r2SCAN run on orthorhombic Zn2Sc2O5 (space group Pca2_1) finished: magnetic moment per atom = 0.00 μ_B/atom
r2SCAN run on triclinic Nb5CuB3 (space group P-1) finished: magnetic moment per atom = 0.00 μ_B/atom
r2SCAN run on trigonal Fe2Co3Sb (space group P-3m1) finished: magnetic moment per atom = 1.90 μ_B/atom
r2SCAN run on orthorhombic VCrGe2 (space group Pnma) finished: magnetic moment per atom = 0.00 μ_B/atom
r2SCAN+U run on rhombohedral BiFe2SbO6 (space group R3) finished: magnetic moment per atom = 0.00 μ_B/atom
r2SCAN run on tetragonal AlTh2ON3 (space group I4mm) finished: magnetic moment per atom = 0.00 μ_B/atom
r2SCAN run on Fe5Pd (space group P4/mmm) finished: magnetic moment per atom = 2.37 μ_B/atom
r2SCAN+rVV10 run on Zn2CrS4 (space group Cm) (remark: the magnetic order is undecided) finished: magnetic moment per atom = 0.42 μ_B/atom
r2SCAN+rVV10 run on triclinic ZrNO4 (space group P-1) finished: magnetic moment per atom = 0.00 μ_B/atom
r2SCAN run on MnCoAl2 (space group P4/mmm) finished: magnetic moment per atom = 0.63 μ_B/atom
r2SCAN+rVV10 run on trigonal GaNbSbO5 (space group P-3m1) finished: magnetic moment per atom = 0.00 μ_B/atom
r2SCAN run on famatinite (Cu3SbS4) finished: magnetic moment per atom = 0.00 μ_B/atom
r2SCAN+rVV10 run on trigonal TiSbTe4 (space group P3) (remark: the magnetic order is undecided) finished: magnetic moment per atom = 0.01 μ_B/atom
r2SCAN+rVV10 run on BiSc2F3 (space group Cmcm) finished: magnetic moment per atom = 0.00 μ_B/atom
r2SCAN+rVV10 run on Cu2SnTaTe5 (space group P-4) finished: magnetic moment per atom = 0.00 μ_B/atom
r2SCAN+U+rVV10 run on monoclinic CoSnF7 (space group P2_1/c) finished: magnetic moment per atom = 0.00 μ_B/atom